Calculated properties

* zinc-blende gallium phosphide (F4̄3m, cubic), Au at the Ga position (Au_Ga), charge -1, spin 1/2, about Cs symmetry, nucleus: P with 3 Ga at 2.31 to 2.35 Å and 1 Au at 2.40 Å, 3.85 Å from the atom with the most spin, mean of 2 alike: hybrid DFT (HSE06) (remark: the isotropic part lacks core polarization) isotropic ³¹P hyperfine coupling constant 55.6 MHz, axial hyperfine parameter b of phosphorus-31 (with A∥ = a + 2b) 30.0 MHz
* bare InP(110), S atom (in SH; bonded to H, and to In of the surface) of the adsorbed product of the step H2S → SH* + H* (H2S dissociates at a bond to H), coverage 0.68 per nm²: HSE06 ΔSCF on r²SCAN+rVV10 geometries (remark: its lab check passed, but had no case like this; the product may have lower forms) E_B(S 2p3/2) (adsorbate-free surface E_vac = 0, calibrated to one experimental line) 166.06 eV
* thermal atomic layer deposition of iridium on the Ir(211) surface from IrCp(C2H4)2 followed by HCOOH, doses: 10 Pa for 2 s then 100 Pa for 10 s, with 5 s purges: a mean-field microkinetic model on optB88-vdW//rev-vdW-DF2 (worse than guessing on published processes) (remark: this model missed its lab check; every site acts as a step edge in the model; the precursor already loosens a ligand as it lands; the model has no sink for the precursor's carbon, so any that stays limits growth; no growth of Ir, with solid C favoured; that may be false, as this functional puts deposition too far uphill; not yet steady; a gap in growth may be false, as a full layer can jam in the model) net growth per cycle (GPC) of Ir at 200 °C 0.053 atoms/nm²
* manganese substituting for aluminum at the coincidence interface of Al₃Sc(111) with two graphene layers, one solute atom per 0.87 nm², matched at 3:16 surface cells, rotated by 30°, graphene strained by 1.8% and 1.8%: RPBE+D4 (remark: not checked against measurements; an idealized interface, with no sites tried inside the graphene) ΔE_seg for the lowest-energy segregation site, bulk Al₃Sc substitutional reference (negative = attractive) 0.28 eV
* tetragonal germania, W at the Ge position (W_Ge), defects of charge +2 at 1×10²⁰ cm⁻³, no scattering by free electrons or holes, mean over crystal directions: r²SCAN + T-matrix and Boltzmann transport (remark: this method missed its lab check on dopants that give free carriers) κ_L (300 K, defect mass perturbation only) 41.2 W m⁻¹ K⁻¹
* gaseous Pt(CO)2(thf)⁺, doublet, cation of: dicarbonyl(tetrahydrofuran)platinum: ωB97X-D3(BJ) minimum Pt–C distance between central atom and ligand 1.911 Å, longest Pt–C distance from the central atom to a ligand 1.985 Å, Pt(center)–O(ligand) distance 2.087 Å, bond angle ∠(C–Pt–C) 98 °, smallest ∠(C–Pt–O) 101 °, max. bond angle C-Pt-O 160 °
* shorted metal-ferroelectric-metal structure of Pca2_1 ZrO₂(001) with Ti-terminated TiN(111) as top and bottom electrodes, 8 cation planes thick, rock-salt TiN strained to fit the film, abrupt single-domain model, polarization counted from cubic fluorite, with 1/2 O added for each outermost cation at its top interface, polarized toward the top interface, planes counted from the interface that the polarization points away from: r²SCAN+rVV10 (remark: not checked against measurements) local cation–anion polar displacement normal to the interface at cation plane 2 0.24 Å, local cation–anion polar displacement normal to the interface at cation plane 3 0.26 Å, local cation–anion polar displacement normal to the interface at cation plane 4 0.26 Å, local cation–anion polar displacement normal to the interface at cation plane 5 0.26 Å, local cation–anion polar displacement normal to the interface at cation plane 6 0.25 Å, local cation–anion polar displacement normal to the interface at cation plane 7 0.17 Å
* wurtzite Zn0.67Mg0.33O with La on 8.33% of the cation sites and compensating vacancies on 4.17% of the cation sites, stress-free, one quasi-random Zn26Mg16La4O48 cell, uniform polarization reversal through the layered hexagonal structure: r²SCAN+rVV10 (remark: this method missed its lab check; includes an atom's hop to another site; real films switch at far lower fields) intrinsic E_c from the steepest slope of the path (forward) 13.3 MV/cm, theoretical intrinsic coercivity from the steepest slope of the polarization-reversal path, backward 15.5 MV/cm
* 3C-silicon carbide, Ni at the Si position (Ni_Si), 3C polytype, charge +1, spin 1/2, about C3v symmetry, nucleus: Ni with 4 C at 1.92 to 1.93 Å, part of the defect and with the most spin: DD-PBE0 on HSE06 geometries net spin within the atom's Voronoi cell 0.515 electrons
* pristine AlN(101̄0), ordered monolayer of the amine C6H7N (R-NH2 → RNH2*, R = phenyl), molecules packed at 3.24 per nm², 1 to a cell: rev-vdW-DF2 (remark: protons moved, so the layer isn't quite the equation's product) average number of bonds anchoring the adsorbate to the surface 1 per molecule, distance from the adsorbed molecule's N to the surface Al it is bonded to 1.88 Å
* oxidative addition PtCl₂(CO)(g) + HF(g) → PtHCl₂F(CO)(g): transition-state theory with Eckart tunneling on ωB97M-V//ωB97X-D3(BJ) (remark: this method missed its lab check on rates; may be far slower at low pressure) common logarithm of the high-pressure limiting rate coefficient in cm³ molecule⁻¹ s⁻¹ at 100 °C -29.1, common logarithm of the high-pressure limiting rate coefficient in cm³ molecule⁻¹ s⁻¹ at 200 °C -25.7, common logarithm of the high-pressure limiting rate coefficient in cm³ molecule⁻¹ s⁻¹ at 300 °C -23.4, common logarithm of the high-pressure limiting rate coefficient in cm³ molecule⁻¹ s⁻¹ at 400 °C -21.8
* gas-phase ligand exchange Ir(cod)Cp + Al(CH3)3 → Ir(CH3)(cod) + Al(CH3)2Cp, cod: 1,5-cyclooctadiene: ωB97M-V//ωB97X-D3(BJ) quantum tunnelling correction factor at 100 °C from the Eckart model for the highest transition state 1, quantum tunnelling correction factor at 200 °C from the Eckart model for the highest transition state 1, quantum tunnelling correction factor at 300 °C from the Eckart model for the highest transition state 1, quantum tunnelling correction factor at 400 °C from the Eckart model for the highest transition state 1
* amorphous phase of In-Ga-Zn-O with 4:1:1 cation stoichiometry, O atom (bonded to 3 In and 1 Ga; 3.15 Å from the defect) at an O vacancy (charge +2; the missing O was bonded to 2 In and 1 Ga; nearest metals In at 2.5 Å, Ga at 2.6 Å, In at 2.6 Å, In at 3.2 Å and In at 3.5 Å): HSE06 on r²SCAN geometries (remark: such values missed their lab check; a learned potential made the glass; the sign means little, as η is near 1) ¹⁷O C_Q 2.50 MHz
* bixbyite indium(III) oxide, Se at the O position (Se_O), spin state with total moment 0 μB for defect charge +2 and 1 μB for defect charge +1: DD-r²SCAN (remark: one charge is never the lowest (negative U)) configuration-coordinate difference ΔQ between the q = +2 and q = +1 equilibrium geometries 4.96 amu^½ Å, max. atomic displacement, +2/+1 0.34 Å
* hafnia (Pca2₁, orthorhombic), Mg–C complex (Mg_Hf–C_O), charge +2, at a 3-fold site of O, C1 symmetry, local vibrational mode: the highest of 3, mainly a stretch of O-C: PBEsol at r²SCAN's lattice (remark: its lab check passed, but had no case like this) ω_harm 1288 cm-1
* amorphous phase of In-Ga-Zn-O with 1:4:1 cation stoichiometry, O atom (neighbours Ga at 1.81 Å (which has 4 O), Zn at 1.98 Å (4 O), In at 2.08 Å (5 O)), defect-free, melt-quenched sample 4: LAK ΔSCF on r²SCAN geometries (remark: not checked against measurements; a learned potential made the glass) O 1s XPS binding energy shift vs. the mean over O atoms in the defect-free film -0.09 eV
* monoclinic zirconium dioxide (P2₁/c, monoclinic), Ti at the Zr position (Ti_Zr), spin state with total moment 1 μB for defect charge +1 and 0 μB for defect charge 0: hybrid DFT (HSE06) (remark: the same atoms are lower as another defect; the host itself traps this carrier about as well) (+1/0) charge transition level above the VBM 0.43 eV, (+1/0) charge transition level below the CBM 4.86 eV
* single bismuth adatom at an A-type step, with its square microfacet, on Cu(111): transition-state theory on r²SCAN+rVV10 (remark: this method missed its lab check on barriers; the prefactor is assumed, and may be tenfold off) push-out rate per path for descending the step at 25 °C 1.4e+08 s⁻¹, push-out rate per path for descending the step at 100 °C 8.3e+08 s⁻¹, push-out rate per path for descending the step at 250 °C 6.5e+09 s⁻¹, push-out rate per path for descending the step at 400 °C 2e+10 s⁻¹
* zinc blende Al0.75Sc0.25N with Ca on 8.33% of the cation sites and Hf on 8.33% of the cation sites, stress-free, one quasi-random Al28Sc12Hf4Ca4N48 cell: HSE06 on r²SCAN+rVV10 geometries (remark: not checked against measurements) valence band offset relative to the wurtzite phase (anion-aligned) -0.13 eV, ΔCBM vs. wurtzite, anion alignment -0.38 eV
* Mg₃CdTe₄ (P4̄3m, cubic), Pt at the Mg position (Pt_Mg), ordered compound, μ_i set to the pure elements: rev-vdW-DF2 with HSE06 band edges (remark: not checked against measurements) defect formation energy E^f for a mid-gap Fermi level 3.34 eV, q minimizing the formation energy E_f(q) at E_F = E_g/2 above the VBM 0.00 e
* amorphous In-Ga-Zn oxide (In:Ga:Zn = 2:1:3), O atom (bonded to 2 Ga and 1 Zn; to 1 Ga and 2 Zn without the defect; 2.76 Å from the defect) at interstitial H (charge -1; as H on metal; nearest metals Ga at 1.6 Å, Zn at 1.9 Å, Zn at 3.1 Å, In at 3.2 Å and In at 3.3 Å): LAK on r²SCAN geometries (remark: such values missed their lab check; a learned potential made the glass; usually not the lowest form at this charge; includes a lasting rearrangement of the glass) ¹⁷O C_Q 5.13 MHz
* alpha-germanium, substitutional I atom (I_Ge), defect charge +1, carrier-phonon scattering not included: PBEsol (partly with r²SCAN force constants) + T-matrix and Boltzmann transport (remark: the same calculation in r2SCAN missed its lab check on dopants that give free carriers; rough, as it's largely extrapolated to long waves; rough, as its electronic state depends on the k-points; the host's gap nearly or wholly closes in this functional; the force constants are rough) κ_lat(300 K) at a defect concentration of 1×10²¹ cm⁻³ 7.89 W m⁻¹ K⁻¹
* MgCl₂(s) (R-3m), etch reaction MgCl2(s) + 2 CH3SH(g) → Mg(SCH3)2(g) + 2 HCl(g): ωB97M-V//r²SCAN+rVV10 (remark: only r2SCAN+rVV10 has a lab check's verdict) overall reaction energy per atom removed 4.53 eV
* a single Zr adatom on Rh(110): RPBE (remark: the same calculation in r2SCAN+rVV10 missed its lab check on barriers; the adatom is metastable, as it's lower once it enters or rearranges the surface) lowest-barrier direction's hop activation energy 0.192 eV, adatom migration barrier for hopping in the second most favourable direction 1.369 eV, surface exchange barrier 0.347 eV